First-principles data

SrAg2Ge2 (I4/mmm) | r2SCAN+rVV10 | computed band gap: 0.0 eV
NaLaPb2O6 (I-42m), on the lattice of NaLaSn2O6 | PBE | computed band gap: 0.4 eV
Na2La2Si3O10 (I4/mmm), -2.4% biaxial strain in (001), no Poisson relaxation | B3LYP | computed band gap: 4.5 eV
Be3MgO4 (Pm) | HSE06@PBE | computed band gap: 7.4 eV
K2MgHfO4 (C2/m), uniaxial [001] strain of -2% | PBE0@PBE | computed band gap: 6.3 eV
Ga4TeSe3 (P3m1), uniaxial [11-20] strain of +2.25% | rev-vdW-DF2 (remark: doubtful: the gap is so narrow that the bands may be crossed or inverted) | computed band gap: 0.1 eV
TiWVN3 (Imm2) | LAK | computed band gap: 0.0 eV
Ba2CaWS6 (I4/m), +3% biaxial strain in the (100) plane, other dimensions held | HSE06@PBE | computed band gap: 1.2 eV